Calculated properties

Task: estimate the DFT (PBE) result for W6Co6B (Fd-3m).
Answer: maximum local spin moment 0.000 μB